First-principles data

beta-Si3N4, oxygen interstitial neighboring carbon substituting for nitrogen, charge +2, C1 symmetry, local vibrational mode: the highest of 2, shared by the defect's O and C by PBEsol at r²SCAN's lattice → harmonic wavenumber 1201 cm⁻¹
(101) surface of α-cristobalite SiO2 with 4.9 Q³ silanols/nm², band of the rock of CH3 bonded to Si (2 modes per cell) at the reacting site after the step O-H* + SiMe2(NMe2)2 → O-SiMe(NMe2)2* + CH4, 1.6 nm² cell by rev-vdW-DF2 (remark: such values missed their lab check in r2SCAN+rVV10; the product may have lower forms) → harmonic freq. (intensity-weighted avg.) 793 cm⁻¹
c-Si, carbon interstitial neighboring boron on a lattice site, charge +1, C3v symmetry, local vibrational mode: the highest of 2, mainly a stretch of C-B by HSE06 at r²SCAN's lattice (remark: the structure may be metastable in r2SCAN) → harmonic vibrational frequency (64-site supercell, single k-point) 1433 cm⁻¹
hydrogen-covered (100) face of Si0.5Ge0.5 (2×1 phase, one H bound to each dimer atom), band of the skeletal bend at Mo bonded to Cl, two O and Si (mixed with the Mo-Cl stretch of Cl bonded to Mo; one mode per cell) at the reacting site after the step Si-H* + MoO2Cl2 → Si-MoO2Cl* + HCl, 1.2 nm² cell by r²SCAN+rVV10 (remark: one random arrangement of the alloy; the product may have lower forms) → harmonic wavenumber 323 cm⁻¹, harmonic frequency ω of the deuterated analog (D for H) 323 cm⁻¹